DFT results

RaPb4WO8 (I-4) by r2SCAN -> formation energy -1.87 eV/atom
uranium ruthenium germanide (U4Ru7Ge6) (Im-3m) by r2SCAN -> largest atomic moment 1.87 μB, magnetisation 0.27 T, size of the spin polarisation at Fermi level 60 %, lead of parallel spins over the best other order 25 meV per magnetic atom
ytterbium copper oxide (YbCu2O2) (I41/amd) by r2SCAN -> volume 13.0 Å³/atom
gadolinium palladium antimonide (Gd4PdSb4) (R3m) by r2SCAN -> volume 28.8 Å³/atom